Simulation summary

compound	space group	method	lowest optical phonon at the zone centre (negative if imaginary) [cm⁻¹]
beta-HfMo2O8	C2/c	hybrid DFT (HSE06)	67.89
BeZn2CdSe4	P-42m	MACE-MPA-0 (machine-learned potential)	55.85